{"compound": "Cu₄S₃Tl", "space_group": "P4/mmm, no. 123", "system": "r2SCAN structure", "method": "r2SCAN+SOC + Boltzmann transport with a constant mean free path", "remark": "the same calculation in r2SCAN missed its lab check; so anisotropic that a polycrystal's value can lie far from the mean", "single-band carrier concentration at 295 K from the absolute value of the mean R_H [×10²² cm⁻³]": 0.944, "295 K Hall mobility per nm of MFP [cm²/Vs]": 2.32}
{"compound": "abstraction reaction ScCl₃ + SiCl₃ → ScCl₂ + SiCl₄ in the gas phase", "method": "r2SCAN-D4//ωB97X-D3(BJ)", "remark": "the same calculation in ωB97M-V missed its lab check on transition metals' reaction enthalpies", "H(products) − H(reactants) at 298 K [kJ mol⁻¹]": 66.8}
{"compound": "vapor-phase exchange reaction of TaBr₅ with SiH₃N(CH₃)₂ yielding Ta(N(CH₃)₂)Br₄ and SiH₃Br", "method": "ωB97X-D3(BJ)", "length of the reacting Ta–Br bond in the first reactant [Å]": 2.46, "MBO of the reacting Ta–Br bond in reactant 1": 1.15, "Hirshfeld atomic charge on tantalum in reactant 1 [e]": 0.48, "r(Si-N) for the reacting bond of reactant 2 [Å]": 1.72, "Mayer bond order of the reacting Si-N bond in the second reactant": 1.11, "charge on the silicon centre in the second reactant by Hirshfeld partitioning [e]": 0.34}
{"compound": "inverse spinel zinc orthostannate", "space_group": "P4₁22, no. 91", "system": "substitutional Bi on the Zn site, on the 4c site with 4 O neighbours at a mean 1.99 Å", "method": "HSE06 + a hydrogenic model with r2SCAN's band mass", "remark": "spin-orbit coupling matters here, and is left out; the host's gap may be too narrow", "trap level E_t − E_v (1+/0) [eV]": 3.30, "trap depth E_c − E_t (1+/0) [eV]": 0.03}
{"compound": "SiO₂/4H-SiC(112̄0) interface", "system": "Si atom (bonded to 2 O at 1.61 to 1.63 Å and 2 C at 1.89 to 1.92 Å; bonded to the added C; 0.8 Å into the amorphous SiO2 from the interface) at interstitial C (charge 0; 0.8 Å into the amorphous SiO2 from the interface) in a stack", "method": "HSE06", "remark": "one small model of the interface; atoms move off their sites", "ground-state intrinsic atomic orbital (IAO) charge on the silicon atom [e]": 1.46}
{"compound": "interstitial O in amorphous Ga-Zn oxide (Ga:Zn = 1:2)", "system": "at a site where it rests at charge 0 as a peroxide ion, with O bonded to Zn at 1.97 Å, Zn at 2.04 Å, Zn at 2.20 Å, and O bonded to Zn at 2.01 Å, Ga at 2.20 Å, Zn at 2.50 Å", "method": "r²SCAN", "remark": "a learned potential made the glass; not checked against measurements, and a related check on crystals missed; a single hole may be bound too weakly; one site in one model; includes a lasting rearrangement of the glass", "effective U of the defect [eV]": -0.25}
{"compound": "silicon", "system": "Te–O complex (Te_Si–Oᵢ), charge +2, atom: Si with 1 O at 1.60 Å, 2 Si at 2.31 Å and 1 Te at 2.62 Å, 1.6 Å from the defect", "method": "HSE06 ΔSCF on r2SCAN geometries", "remark": "such values missed their lab check; one k-point can split like atoms by about 0.3 eV; the frozen core may make Si's shifts 10 to 20% too large", "binding-energy shift of the Si 2p photoemission peak from its position in the defect-free material [eV]": 1.99}
{"compound": "HZO", "space_group": "Pc, no. 7", "system": "H at an interstitial site, an ordered alloy, in its lowest form at each charge", "method": "DD-r2SCAN", "remark": "not checked against measurements", "relaxation volume (charge state -1, electron reservoir at the VBM) [Å3]": 3.1, "relaxation volume at charge -1, Fermi level at the bottom of the conduction band [Å3]": 0.9, "linear strain dependence of the formation energy under in-plane biaxial tension on (001), defect charge -1, Fermi level pinned at the valence band edge [meV/%]": -20, "dE_f/dε (uniaxial stress ∥ [100], tensile ε > 0, q = -1, E_F = E_VBM) [meV/%]": 47}
{"compound": "bare W(100)", "system": "one impact of a neutral 8 eV He atom, incident along the normal, on a line that passes 1.63 Å from W at the top and 1.06 Å from W 1.5 Å below the top, slab at 0 K, at the moment of the greatest force on the projectile", "method": "r2SCAN molecular dynamics", "remark": "one trajectory, not a mean", "force acting on the projectile [eV/Å]": 11.4, "projectile–W nearest-neighbor distance [Å]": 1.43, "height of the topmost host atom minus that of the projectile [Å]": 0.54, "kinetic energy of the projectile [eV]": 1.11}
{"compound": "dissociation step Mo(NH₂)(OH)(ad) → Mo(NH₂)(ad) + OH(ad) on β-Mo₂N(001) with mixed Mo/N termination", "method": "r2SCAN+rVV10//rev-vdW-DF2", "remark": "this method puts whole depositions too far uphill; the program warned about an electronic state", "Δ_rE for separately adsorbed species [eV]": 1.05}
{"compound": "substitutional N at the O site in a-InGaZnO with In:Ga:Zn = 2:3:1", "system": "mean over sites", "method": "DD-PBE0", "remark": "a learned potential made the glass; not checked against measurements, and a related check on crystals missed; a single hole may be bound too weakly", "effective U of the defect [eV]": -0.24}
{"compound": "amorphous SiO₂ with a methylated surface, used as a model of SiOCH, having 2.8 Si-CH₃ and 1.4 OH per square nanometer", "system": "reaction O-H* + Ru(tmm)(CO)3 → O-Ru(CO)3(tmm·H)* (Ru(tmm)(CO)3 = tricarbonyl(trimethylenemethane)ruthenium) at a full inhibitor layer of (dimethylamino)trimethylsilane (bound by SiMe3(NMe2) + H* → SiC3H9* + C2H7N; 0.7 per nm²), 1.45 nm² cell", "method": "ωB97M-V//r2SCAN+rVV10", "remark": "not checked against measurements; one patch of a glass that a learned potential made; the slab may have a lower form", "apparent barrier (transition state vs. separated reactants) [eV]": 1.42, "barrier height measured from the adsorbed state [eV]": 2.00, "shift of the transition-state energy by the inhibitor, inhibited less uninhibited surface, each at its best site [eV]": 0.79, "ΔE_rxn (separated reactants → adsorbed products) [eV]": 0.17}
{"compound": "c-boron nitride", "system": "O–vacancy complex (O_N–v_B), charge -2, C3v symmetry", "method": "RPBE at r2SCAN's lattice", "⟨d(O–B)⟩ over 3 B neighbors of the defect O [Å]": 1.523}
{"compound": "gas-phase reaction Ga(SiH3)Cl2 → Ga(SiH3)Cl + Cl", "method": "a collision-limit estimate on ωB97M(2)//PBE0-D3(BJ)", "remark": "not checked against measurements", "log10 of the upper limit to the high-pressure-limit rate constant (s⁻¹) at 200 °C": -29.6, "log10 of the upper limit to the high-pressure-limit rate constant (s⁻¹) at 300 °C": -21.5, "log10 of the upper limit to the high-pressure-limit rate constant (s⁻¹) at 400 °C": -15.9}
{"compound": "Si₂H₆* → 2 SiH₃* on Cl-precovered Rh(111) (4.0 Cl/nm²)", "system": "1.01 nm² cell", "method": "harmonic transition-state theory on rev-vdW-DF2", "remark": "this method missed its lab check on clean surfaces' barriers; the path may rise further; any barrier to entering the layer is left out; only an estimate, as no saddle converged; further bonds break past the saddle", "decadic logarithm of the reactive sticking coefficient at 300 °C in the absence of blocking by the layer": 0.0}
{"compound": "bare rutile TiO2(110)", "system": "Si atom (in C3H9Si; bonded to 3 C, and to O of the surface) of the adsorbed product of the step SiMe3(NMe2) → SiMe3* + NMe2*, coverage 0.87 per nm²", "method": "r2SCAN ΔSCF on r2SCAN+rVV10 geometries", "remark": "not checked against measurements; the product may have lower forms", "Si 2p3/2 binding energy shift with respect to Si bound to one N and 3 C in gaseous (dimethylamino)trimethylsilane [eV]": 0.50, "initial-state part of the Si 2p3/2 shift (relative to Si bonded to N and 3 C in gaseous SiMe3(NMe2)) [eV]": 1.64, "final-state (screening) part of the Si 2p3/2 shift (relative to Si bonded to N and 3 C in gaseous SiMe3(NMe2)) [eV]": -1.14}